Calculated properties

compound, space group, case, method, hole effective mass (harmonic mean over directions) [m₀], strain energy per atom [meV atom⁻¹], axial stress under uniaxial loading (tensile positive) [GPa]
ordered Hf0.25Zr0.5Ti0.25O2, "Pm, #6", uniaxial strain ∥ [001]: -0.5%, LDA, 2.362, 0.061, -0.193